{"formula": "Nb_5/β-Si3N4(0001) (bare surface)", "case": "most stable structure located, not reacted with the substrate", "xc": "r²SCAN+rVV10", "remark": "this method missed its lab check; the surface is metastable, as it has a lower form; the flat form isn't level", "E_form per atom (vs. bulk metal) [eV]": 0.21, "E_b = (E_slab + n E_atom − E_cluster/slab)/n [eV]": 6.55}